{"formula": "Sc2YSb3", "sg": "I4/mmm, no. 139", "xc": "HSE", "density of states within about 0.2 eV of the Fermi level [states/eV per atom]": 0.097}